First-principles data

Crystal & Symmetry & Method & Remark & K/μ & Compressional wave velocity [km/s] & Transverse sound velocity [km/s] & Mean acoustic wave velocity [km/s] & T$_{Debye}$ [K] & Minimum phonon thermal conductivity [W m⁻¹ K⁻¹] \\
\hline
Ni$_{6}$Zn$_{2}$C & P4/mmm, No. 123 & r²SCAN & metallic, and in good metals electrons carry most of the heat & 2.29 & 6.08 & 3.20 & 3.57 & 484 & 1.4 \\
BaMnFeAs2 & I-4m2 & r²SCAN & - & 1.70 & 4.03 & 2.31 & 2.57 & 271 & 0.61 \\
GdTiO3 & Pnma & r²SCAN+U & - & 2.48 & 6.38 & 3.27 & 3.66 & 478 & 1.4 \\
PdGaF$_{6}$ & P$\bar{1}$, No. 2 & r²SCAN & - & 1.31 & 4.25 & 2.61 & 2.88 & 375 & 1.0 \\
MgHfCuIn & P4mm, No. 99 & r²SCAN & metallic, and in good metals electrons carry most of the heat & 2.06 & 3.87 & 2.10 & 2.35 & 263 & 0.64 \\
Sc4IrPd2Zn & R-3m & r²SCAN & metallic, and in good metals electrons carry most of the heat & 2.57 & 4.87 & 2.46 & 2.76 & 316 & 0.80 \\
ordered Hf$_{0.5}$Zr$_{0.5}$TaGe & I4mm, No. 107 & r²SCAN & metallic, and in good metals electrons carry most of the heat & 2.18 & 4.75 & 2.54 & 2.83 & 319 & 0.78 \\
La$_{4}$Mg & I4/mmm, No. 139 & r²SCAN & metallic, and in good metals electrons carry most of the heat & 1.43 & 3.12 & 1.88 & 2.08 & 188 & 0.35 \\
LaMgAuZn & F$\bar{4}$3m, No. 216 & r²SCAN & metallic, and in good metals electrons carry most of the heat & 3.96 & 3.37 & 1.47 & 1.66 & 175 & 0.44 \\
Y$_{2}$Ir$_{3}$Ge$_{5}$ & Ibam, No. 72 & r²SCAN & metallic, and in good metals electrons carry most of the heat & 2.69 & 4.71 & 2.35 & 2.63 & 300 & 0.76 \\
Ca$_{3}$Pt$_{4}$Si$_{4}$ & Immm, No. 71 & r²SCAN & metallic, and in good metals electrons carry most of the heat & 3.05 & 4.46 & 2.13 & 2.40 & 266 & 0.68 \\
Ni9ZnSi2 & P4/mmm & r²SCAN & metallic, and in good metals electrons carry most of the heat & 2.06 & 6.57 & 3.57 & 3.98 & 539 & 1.6 \\
Ba$_{5}$Si$_{6}$ & Cmmm, No. 65 & r²SCAN & metallic, and in good metals electrons carry most of the heat & 1.70 & 4.05 & 2.33 & 2.58 & 248 & 0.51 \\
VCuGa & I4mm, No. 107 & r²SCAN & metallic, and in good metals electrons carry most of the heat & 1.97 & 5.41 & 2.98 & 3.32 & 417 & 1.1 \\
Pr$_{2}$NiO$_{4}$ & P4$_{2}$/ncm, No. 138 & r²SCAN+U & - & 2.83 & 5.40 & 2.65 & 2.97 & 373 & 1.1 \\
CuAu2F12 & C2/c & r²SCAN & - & 2.38 & 3.02 & 1.57 & 1.76 & 223 & 0.63 \\